Simulation summary

compound & space group & case & method & remark & net spin magnetic moment per cell [Bohr magnetons] & highest spin moment of any atom [Bohr magnetons] \\
\hline
perovskite cadmium metastannate & - & Au-on-Cd substitution, substitution level 1/8 & r2SCAN+rVV10 & - & 1 & 0.502 \\
chalcopyrite copper gallium sulfide & I$\bar{4}$2d & Ta-on-Ga substitution, substitution level 1/8 & DFT-LDA & doubtful: the moment doesn't fit the electron count, so bands are partly filled on this k-mesh & 1.192 & 0.620 \\
rubidium tetrachloroaurate & C2/c & Cd-on-Au substitution, substitution level 1/6 & r2SCAN meta-GGA & - & 1 & 0.195 \\
α-lead(II) oxide & - & Mn-on-Pb substitution, substitution level 1/16 & rVV10 & doubtful: the moment doesn't fit the electron count, so bands are partly filled on this k-mesh & 3.148 & 2.787 \\
Zn$_{7}$S$_{6}$Te & R3m & neutral Te antisite on the Zn site (site 2 of 7), calculated in a cell of 42 atoms & r2SCAN+D3(BJ) & - & 0.000 & 0.000 \\
Zn$_{3}$Mo$_{2}$O$_{9}$ & P2$_{1}$/m & vanadium-on-Mo substitution (site 1 of 2), substitution level 1/4 & r2SCAN meta-GGA & - & 1 & 0.183 \\
RaMn$_{2}$O$_{3}$ & C2/m & Fe-on-Mn substitution, substitution level 1/12 & r2SCAN meta-GGA & - & 1 & 4.148 \\
Ba$_{2}$TiSnO$_{6}$ & Pmm2 & P-on-O substitution (site 1 of 5), substitution level 1/24 & r2SCAN meta-GGA & - & 1 & 0.453 \\